Crystal; Symmetry; Case; Theory; Remark; Result
K1 O1 Tl1; C2/m, monoclinic; -; mBJ; -; hole effective mass mh* harmonically averaged over directions 1.711 m_e
CsAlAsH; P3m1; +2.4% biaxial strain in the (0001) plane, other dimensions held; GGA-PBEsol; -; "hole effective mass mh* harmonically averaged over directions 1.758 m_e; strain energy per atom 8.505 meV/atom; mean in-plane stress σ∥ (positive = tensile) 2.237 GPa"
K1 Na2 O4 V1; I-42m, tetragonal; -; SCAN+rVV10; doubtful; hole effective mass mh* harmonically averaged over directions 3.503 m_e
Al2 Ge1 S1; I-42d, tetragonal; external pressure of 6 GPa; optB88-vdW; -; hole effective mass mh* harmonically averaged over directions 0.542 m_e
Co4 P4 S1 Se3; R3, rhombohedral; -; SCAN; -; hole effective mass mh* harmonically averaged over directions 0.399 m_e
SiO2; Cc; +1.5% shear strain between [010] and [001]; WC; doubtful; hole effective mass mh* harmonically averaged over directions 2.901 m_e
monoclinic aluminum niobate; C2/m, monoclinic; -; AM05; doubtful; hole effective mass mh* harmonically averaged over directions 2.815 m_e
Mg4 S1 Se2 Te1; Pmm2, orthorhombic; external pressure of 2 GPa; GGA-PBEsol; doubtful; hole effective mass mh* harmonically averaged over directions 0.629 m_e
Ag1 Au1 Mg2 S4; Cmmm, orthorhombic; -; MS1; doubtful; hole effective mass mh* harmonically averaged over directions 0.609 m_e
C18H12F4; P-1, triclinic; -; r2SCAN+rVV10; doubtful; hole effective mass mh* harmonically averaged over directions 0.546 m_e
Ga2Te5; I4/m; +3.38% shear strain between [001] and [100]; GGA-PBEsol; doubtful; hole effective mass mh* harmonically averaged over directions 0.292 m_e
Ba2 Bi1 Cd1 P1; Cmc21, orthorhombic; -; GGA-PBEsol; doubtful: the gap is so narrow that the bands may be inverted; hole effective mass mh* harmonically averaged over directions 0.125 m_e
Al1 In2 N4 Sc1; P4/mmm, tetragonal; -; AK13; -; hole effective mass mh* harmonically averaged over directions 0.518 m_e
K2 O4 P1 Tl1; Imm2, orthorhombic; -; r2SCAN+D3(BJ); doubtful; hole effective mass mh* harmonically averaged over directions 1.428 m_e
Cl1 H4 In1 Na2 O4; P4/nmm, tetragonal; -; EV93; doubtful; hole effective mass mh* harmonically averaged over directions 6.267 m_e
Cd3 Pb1 S3 Se1; R3m, rhombohedral; -; PBEsol+D3(BJ); -; hole effective mass mh* harmonically averaged over directions 0.415 m_e
C4H5N3O5; P-1; at 1 GPa; r²SCAN; doubtful; hole effective mass mh* harmonically averaged over directions 3.108 m_e
Cd6HgTe7; R3m; -; GGA-PBEsol; doubtful: the gap is so narrow that the bands may be inverted; hole effective mass mh* harmonically averaged over directions 0.086 m_e
Cd2 Mg1 Te3; Cc, monoclinic; uniaxial [010] strain of +0.5%; GGA-PBEsol; -; "hole effective mass mh* harmonically averaged over directions 0.239 m_e; strain energy per atom 0.077 meV/atom; uniaxial stress σ (positive in tension) 0.187 GPa"
Br1 I3 In1 Sc1; P1, triclinic; -; r2SCAN+rVV10; -; hole effective mass mh* harmonically averaged over directions 1.000 m_e
CdZn5SSe5; P3m1; -; GGA-PBEsol; -; hole effective mass mh* harmonically averaged over directions 0.269 m_e
C10H7F2N3O; P-1, triclinic; external pressure of 0.5 GPa; HSE06+D3; doubtful; hole effective mass mh* harmonically averaged over directions 2.267 m_e
In2 S1 Se1; P2/m, monoclinic; -; AM05; -; hole effective mass mh* harmonically averaged over directions 0.392 m_e
CuFeBr2I2; P1; +1% biaxial strain in the (010) plane; r2SCAN+rVV10; doubtful: it relaxed to a cell whose proportions differ from the given one's by over 8%; "hole effective mass mh* harmonically averaged over directions 1.484 m_e; maximum site-projected spin moment 3.717 Bohr magnetons; strain energy per atom 0.538 meV/atom; mean in-plane stress σ∥ (positive = tensile) 0.273 GPa"
Co2 F8 Ni1 Sr1; P2/m, monoclinic; -; GGA-PBEsol; "not the ground state; doubtful: the gap is so narrow that the bands may be inverted"; hole effective mass mh* harmonically averaged over directions 6.154 m_e
As2 Na6 O12 Sb1 Tl3; I222, orthorhombic; -; GGA-PBEsol; doubtful; hole effective mass mh* harmonically averaged over directions 1.463 m_e
Cd2 S3 Se3 Zn4; P3m1, trigonal; -; r²SCAN; -; hole effective mass mh* harmonically averaged over directions 0.432 m_e
Cd2 Cs1 Na2 O4 Rb1; C2, monoclinic; under biaxial strain of +1.2% in the (001) plane; r²SCAN; -; "hole effective mass mh* harmonically averaged over directions 1.474 m_e; strain energy per atom 1.357 meV/atom; mean in-plane stress σ∥ (positive = tensile) 0.918 GPa"
Hf3Si2O10; R-3m; -; GGA-PBEsol; -; hole effective mass mh* harmonically averaged over directions 1.207 m_e
Ag1 As1 F4; P4/mmm, tetragonal; -; LDA; doubtful; hole effective mass mh* harmonically averaged over directions 6.122 m_e
cinnabar (HgS); P3221; at 0.5 GPa; rev-vdW-DF2; -; hole effective mass mh* harmonically averaged over directions 1.130 m_e
C10H14O4Pt; P-1, triclinic; under biaxial strain of -1.6% in the (001) plane; HSE06+D3; doubtful; hole effective mass mh* harmonically averaged over directions 1.954 m_e